DFT results

DFT-PBE gives trigonal In2AsSb in P3m1 (+1.5% uniaxial strain along [0001]) a strain energy per atom of 1.486 meV atom⁻¹ and an axial stress under uniaxial loading (tensile positive) of 1.150 GPa. MACE-MPA-0 (machine-learned potential) gives monoclinic NiRu2 in C2/m (-1.5% biaxial strain in the (001) plane) a strain energy per atom of 9.091 meV atom⁻¹ and a mean in-plane stress σ∥ (positive = tensile) of -7.757 GPa. PET-OMAD-S (machine-learned potential) predicts that hexagonal Sn6Re6Lu in P6/mmm (+2.4% biaxial strain in the (0001) plane) has a strain energy per atom of 23.49 meV atom⁻¹ and a mean in-plane stress σ∥ (positive = tensile) of 8.103 GPa. MACE-MPA-0 (machine-learned potential) predicts that orthorhombic Ni2Co3Si10 in Immm (+1% biaxial strain in the (001) plane) has a strain energy per atom of 2.480 meV atom⁻¹ and a mean in-plane stress σ∥ (positive = tensile) of 2.956 GPa.